Computed values

Task: estimate the r2SCAN+SOC result for a neutral Rh vacancy in Zr6RhSn (Pm-3) (32-atom cell).
Answer: electronic density of states near the Fermi level (within about 0.4 eV) 1.059 states/eV per atom

Task: estimate the DFT-PBEsol result for Ru substituting for Fe (next to 8 Fe) in Fe3Al (Fm-3m) (1 in 24).
Answer: electronic density of states near the Fermi level (within about 0.4 eV) 1.072 states/eV per atom, spin polarization near the Fermi level -15.87 %, total magnetization of the cell 44.58 μB and maximum atom-resolved spin moment 2.373 μB

Q: What does rVV10 give for an As-for-Te substitution (As<sub>Te</sub>) (site 3 of 4) in Mo<sub>3</sub>VS<sub>4</sub>Te<sub>4</sub> (Pm) (1-in-8 replacement)?
A: The electronic density of states near the Fermi level (within about 0.4 eV) is 0.606 states/eV per atom.

Q: What does DFT-PBEsol give for a neutral Ge vacancy defect (VGe) (site 5 of 10) in Ge<sub>10</sub>Si<sub>5</sub>C (P1) (supercell of 32 atoms) (remark: doubtful: it relaxed to a cell whose proportions differ from the given one's by over 8%)?
A: The electronic density of states near the Fermi level (within about 0.4 eV) is 0.205 states/eV per atom.

Q: What does DFT-PBEsol give for V<sub>2</sub>PtSi<sub>2</sub> (P4/mbm)?
A: The electronic density of states near the Fermi level (within about 0.4 eV) is 0.769 states/eV per atom.

Q: What does DFT-PBEsol give for a Ru-for-Pt substitution (RuPt) in B20 PtAl (P2<sub>1</sub>3) (1-in-16 replacement)?
A: The electronic density of states near the Fermi level (within about 0.4 eV) is 0.328 states/eV per atom.

Q: What does DFT-PBEsol give for an As-for-P substitution (AsP) in Hf<sub>2</sub>PSe (R3m) (14.3% As doping)?
A: The electronic density of states near the Fermi level (within about 0.4 eV) is 0.568 states/eV per atom.

Q: What does MS-B86bl give for La<sub>6</sub>Au<sub>3</sub>CdCu<sub>11</sub>Sn<sub>9</sub> (C222)?
A: The electronic density of states near the Fermi level (within about 0.4 eV) is 0.430 states/eV per atom.

Task: estimate the DFT-HSE06 result for Sr2Ag3GaAl4 (P-4m2).
Answer: electronic density of states near the Fermi level (within about 0.4 eV) 0.392 states/eV per atom, shear modulus (VRH average) 25.95 GPa, Hill-averaged Young's modulus 67.99 GPa, C<sub>11</sub> 102.0 GPa, C<sub>12</sub> 24.26 GPa and C<sub>13</sub> 50.36 GPa

Task: estimate the r2SCAN+SOC result for a Zn-for-Ag substitution (ZnAg) (site 3 of 4) in Pd<sub>3</sub>Ag<sub>7</sub> (P-1) (1-in-21 replacement).
Answer: electronic density of states near the Fermi level (within about 0.4 eV) 0.275 states/eV per atom

Task: estimate the DFT-r2SCAN result for a F-for-B substitution (FB) in Ta<sub>3</sub>B<sub>2</sub> (P4/mbm) (1-in-12 replacement).
Answer: electronic density of states near the Fermi level (within about 0.4 eV) 0.272 states/eV per atom

Task: estimate the BEEF-vdW result for NbPtSi (Pnma).
Answer: electronic density of states near the Fermi level (within about 0.4 eV) 0.570 states/eV per atom

Q: What does DFT-HSE06 give for neutral antisite Sn on the Rh sublattice (SnRh) (site 3 of 3) in Rh<sub>4</sub>Sn<sub>5</sub> (Fmmm) (supercell of 36 atoms)?
A: The electronic density of states near the Fermi level (within about 0.4 eV) is 0.276 states/eV per atom.

Q: What does DFT-r2SCAN give for Sr<sub>2</sub>AgCu<sub>3</sub>P<sub>4</sub> (P-4m2)?
A: The electronic density of states near the Fermi level (within about 0.4 eV) is 0.338 states/eV per atom.

Task: estimate the DFT (LDA) result for TiCrCo<sub>2</sub> (P4/mmm).
Answer: electronic density of states near the Fermi level (within about 0.4 eV) 0.872 states/eV per atom, spin polarization near the Fermi level 38.62 % and maximum atom-resolved spin moment 2.268 μB

Task: estimate the rev-vdW-DF2 result for a Ba-for-Sr substitution (BaSr) (14-fold site) in Sr<sub>10</sub>Si<sub>10</sub>O (C2/m) (1-in-20 replacement).
Answer: electronic density of states near the Fermi level (within about 0.4 eV) 0.317 states/eV per atom